{"formula": "Ac4SbS3", "sg": "I4/mmm", "xc": "r2SCAN", "bulk modulus [GPa]": 68}
{"formula": "iridium platinum silicide IrPtSi", "sg": "P4/nmm", "xc": "r2SCAN", "bulk modulus [GPa]": 252}